We ran hybrid DFT (HSE06) on MoW3 [Fm-3m] (remark: doubtful) and found that its electronic DOS in a window of about ±0.2 eV centered on the Fermi energy is 0.379 states/eV per atom.
When Au5Mo [Cmmm] is calculated with r2SCAN-L (remark: not the ground state), the electronic DOS in a window of about ±0.2 eV centered on the Fermi energy is 0.538 states/eV per atom, the electron spin polarization in an energy window around EF is 5.00 % and the maximum site-projected spin moment is 2.375 μ_B.
When HfV2C [Cmmm] (on the lattice of HfTi2C) is calculated with MVS (remark: doubtful: the cells may be in different spin or electronic states, so their differences needn't come from the stated change), the electronic DOS in a window of about ±0.2 eV centered on the Fermi energy is 0.716 states/eV per atom and the mean Fermi velocity ⟨vF⟩ is 2.590 10⁵ m/s.
When MgFeF6 [R-3] (+2.4% biaxial strain in the (0001) plane, other dimensions held) is calculated with DFT (r2SCAN) (remark: doubtful: two programs disagree under PBEsol), the electronic DOS in a window of about ±0.2 eV centered on the Fermi energy is 0.575 states/eV per atom, the electron spin polarization in an energy window around EF is 100 % and the maximum site-projected spin moment is 3.393 μ_B.
When B2Ni2Zr [I4/mmm] is calculated with r2SCAN+rVV10, the electronic DOS in a window of about ±0.2 eV centered on the Fermi energy is 0.528 states/eV per atom.
We ran hybrid DFT (HSE06) on FePtCoNi5 [P4/mmm] and found that its electronic DOS in a window of about ±0.2 eV centered on the Fermi energy is 0.342 states/eV per atom, its electron spin polarization in an energy window around EF is -55.08 % and its maximum site-projected spin moment is 3.452 μ_B.
We ran vdW-DF-C09 on MnNiYZn [R3m] and found that its electronic DOS in a window of about ±0.2 eV centered on the Fermi energy is 0.690 states/eV per atom, its mean Fermi velocity ⟨vF⟩ is 2.800 10⁵ m/s, its electron spin polarization in an energy window around EF is -22.56 % and its maximum site-projected spin moment is 3.126 μ_B.
We ran DFT-LDA on NbZr3 [Pmm2] (on the lattice of HfZr3) and found that its electronic DOS in a window of about ±0.2 eV centered on the Fermi energy is 1.548 states/eV per atom and its mean Fermi velocity ⟨vF⟩ is 3.214 10⁵ m/s.
We ran vdW-DF3-opt1 on CuSn4 [Ccce] (+2% uniaxial strain along [010], other dimensions held) and found that its electronic DOS in a window of about ±0.2 eV centered on the Fermi energy is 0.445 states/eV per atom.
We ran DFT (r2SCAN) on AsLa2Te [P4/mmm] and found that its electronic DOS in a window of about ±0.2 eV centered on the Fermi energy is 0.400 states/eV per atom, its mean Fermi velocity ⟨vF⟩ is 6.718 10⁵ m/s, its isotropic shear modulus μ (Hill approximation) is 36.11 GPa, its VRH Young's modulus is 91.40 GPa, its single-crystal elastic constant C11 is 111.7 GPa and its single-crystal elastic constant C12 is 65.36 GPa.
We ran mBEEF on MnNb2 [I4/mmm] and found that its electronic DOS in a window of about ±0.2 eV centered on the Fermi energy is 0.516 states/eV per atom and its mean Fermi velocity ⟨vF⟩ is 5.786 10⁵ m/s.
When β-Br3Ti is calculated with MS-PBEl (remark: doubtful: the k-mesh, or the interpolation on it, may be too coarse), the electronic DOS in a window of about ±0.2 eV centered on the Fermi energy is 0.523 states/eV per atom, the electron spin polarization in an energy window around EF is 46.22 % and the maximum site-projected spin moment is 0.145 μ_B.
When Au2Br3Cl [Pm] is calculated with r2SCAN+D3(BJ), the electronic DOS in a window of about ±0.2 eV centered on the Fermi energy is 0.737 states/eV per atom, the isotropic shear modulus μ (Hill approximation) is 5.28 GPa, the VRH Young's modulus is 14.49 GPa and the Voigt-Reuss-Hill Poisson ratio ν_VRH is 0.372.
We ran HSE12 on Fe3Si2W [P4/mmm] (+0.75% uniaxial strain along [100]) and found that its electronic DOS in a window of about ±0.2 eV centered on the Fermi energy is 0.238 states/eV per atom, its strain energy is 0.801 meV per atom and its axial stress under uniaxial loading (tensile positive) is 3.470 GPa.
When Cu5Sn2 [P4/mmm] (on the lattice of Pt5Sn2) is calculated with OFR2, the electronic DOS in a window of about ±0.2 eV centered on the Fermi energy is 0.351 states/eV per atom.
When Cu2RuSc3 [P4/mmm] is calculated with WC, the electronic DOS in a window of about ±0.2 eV centered on the Fermi energy is 0.638 states/eV per atom.